r2SCAN+rVV10 with HSE06 band edges run on CuTe(001) [Pmmn] on a KBr(100) [Fm-3m] substrate (remark: this method failed a lab check: a barrier's change between two metals on one substrate) finished: n-type Schottky barrier = 3.76 eV, p-type Schottky barrier = 1.75 eV
r2SCAN+rVV10 with HSE06 band edges run on Re(0001) on MgO(001) (rock salt structure) finished: n-type Schottky barrier = 3.87 eV
r2SCAN+rVV10 with HSE06 band edges run on P63/mmc Be(0001) on Pm-3m BaZrO3(110) (remark: this method failed a lab check: a barrier's change between two metals on one substrate) finished: n-type Schottky barrier = 0.288 eV, p-type Schottky barrier = 4.39 eV
r2SCAN+rVV10 with HSE06 band edges run on Fm-3m ErAs(100) on I4/mcm Ba3TiS5(001) (remark: this method failed a lab check: a barrier's change between two metals on one substrate; 4f levels left out) finished: n-type Schottky barrier = 1.19 eV, p-type Schottky barrier = 1.01 eV
r2SCAN+rVV10 with HSE06 band edges run on P4/nmm HfSiS(001) on Pnma GeSe(001) (remark: this method failed a lab check: a barrier's change between two metals on one substrate) finished: n-type Schottky barrier = 0.665 eV, p-type Schottky barrier = 0.667 eV
r2SCAN+rVV10 with HSE06 band edges run on Ir(001)/CaWO4(001) stack finished: n-type Schottky barrier = 1.83 eV
r2SCAN+rVV10 with HSE06 band edges run on LaSn3(100) [Pm-3m] on an AlN(10-10) [P63mc] substrate (remark: this method failed a lab check: a barrier's change between two metals on one substrate) finished: n-type Schottky barrier = 2.64 eV, p-type Schottky barrier = 3.00 eV
r2SCAN+rVV10 with HSE06 band edges run on Au(111) [Fm-3m] on a Ca2Ge(100) [Pnma] substrate (remark: this method failed a lab check: a barrier's change between two metals on one substrate) finished: n-type Schottky barrier = 0.726 eV, p-type Schottky barrier = -0.0310 eV
r2SCAN with hybrid band edges run on Si3N4 deposited on 4H-SiC (remark: a learned potential made the glass; this method failed a lab check: barrier for electrons) finished: conduction-edge offset (Si3N4 relative to 4H-SiC) = 1.14 eV
r2SCAN+rVV10 with HSE06 band edges run on TiW(100) [Fd-3m] [bcc (100)] on a MgB4(101) [Pnma] substrate (remark: this method failed a lab check: a barrier's change between two metals on one substrate) finished: n-type Schottky barrier = 0.411 eV, p-type Schottky barrier = 0.263 eV
r2SCAN+rVV10 with HSE06 band edges run on TaAs(103) [I41md] on a CdCN2(01-12) [R-3m] substrate, fit 2 (remark: this method failed a lab check: a barrier's change between two metals on one substrate) finished: n-type Schottky barrier = 2.22 eV, p-type Schottky barrier = 1.37 eV
r2SCAN+rVV10 with HSE06 band edges run on BiTi8O7(010) [Cmmm] on a Si3N4(10-10) [P63/m] substrate (remark: this method failed a lab check: a barrier's change between two metals on one substrate) finished: n-type Schottky barrier = 3.26 eV, p-type Schottky barrier = 2.53 eV
r2SCAN+rVV10 with HSE06 band edges run on Fm-3m Pd(100) on Pm-3m SrTiO3(100) (remark: this method failed a lab check: a barrier's change between two metals on one substrate) finished: n-type Schottky barrier = 0.683 eV, p-type Schottky barrier = 2.65 eV
r2SCAN+rVV10 with HSE06 band edges run on Ag(111) [Fm-3m] on a CaBr2(110) [Pnnm] substrate (remark: this method failed a lab check: a barrier's change between two metals on one substrate) finished: n-type Schottky barrier = 2.16 eV, p-type Schottky barrier = 3.73 eV
r2SCAN+rVV10 with HSE06 band edges run on Cd(10-11) [P63/mmc] on a CdO(100) [Fm-3m] substrate (remark: this method failed a lab check: a barrier's change between two metals on one substrate) finished: n-type Schottky barrier = -1.04 eV, p-type Schottky barrier = 1.92 eV
r2SCAN+rVV10 with HSE06 band edges run on NiSi(001) [Pnma] on an AgAlSe2(110) [I-42d] substrate (remark: this method failed a lab check: a barrier's change between two metals on one substrate) finished: n-type Schottky barrier = 1.01 eV, p-type Schottky barrier = 1.30 eV
r2SCAN+rVV10 with HSE06 band edges run on W2B(101) [I4/mcm] on a Cu2CdGeTe4(110) [I-42m] substrate (remark: this method failed a lab check: a barrier's change between two metals on one substrate) finished: n-type Schottky barrier = 0.216 eV, p-type Schottky barrier = 0.309 eV
r2SCAN+rVV10 with HSE06 band edges run on P-62m Pd2Si(0001) on P63mc GaN(0001)A (remark: this method failed a lab check: a barrier's change between two metals on one substrate) finished: n-type Schottky barrier = 1.01 eV, p-type Schottky barrier = 2.19 eV
r2SCAN+rVV10 with HSE06 band edges run on ZrW2(100) [Fd-3m] on a MnS(100) [Fm-3m] substrate (remark: this method failed a lab check: a barrier's change between two metals on one substrate) finished: n-type Schottky barrier = 1.40 eV, p-type Schottky barrier = 1.42 eV
r2SCAN+rVV10 with HSE06 band edges run on Fm-3m Ag(110) on P42/mnm GeO2(110), fit 2 (remark: this method failed a lab check: a barrier's change between two metals on one substrate) finished: n-type Schottky barrier = 0.123 eV, p-type Schottky barrier = 3.63 eV
r2SCAN+rVV10 with HSE06 band edges run on WN(10-10) [P-6m2] on a Ba2ZrO4(001) [I4/mmm] substrate (remark: this method failed a lab check: a barrier's change between two metals on one substrate) finished: n-type Schottky barrier = 0.491 eV, p-type Schottky barrier = 4.12 eV
r2SCAN+rVV10 with HSE06 band edges run on Pd3Sn(100) [Pm-3m] on a SrO(100) [Fm-3m] substrate (remark: this method failed a lab check: a barrier's change between two metals on one substrate) finished: n-type Schottky barrier = 2.55 eV, p-type Schottky barrier = 2.22 eV
r2SCAN+rVV10 with HSE06 band edges run on NbB(010) [Cmcm] on a BiVO4(11-1) [C2/c] substrate, fit 4 (remark: this method failed a lab check: a barrier's change between two metals on one substrate) finished: n-type Schottky barrier = 0.257 eV, p-type Schottky barrier = 2.88 eV
r2SCAN+rVV10 with HSE06 band edges run on Al(111) [Fm-3m] on a Cu2HgGeS4(103) [I-42m] substrate, fit 2 (remark: this method failed a lab check: a barrier's change between two metals on one substrate) finished: n-type Schottky barrier = 0.0811 eV, p-type Schottky barrier = 1.00 eV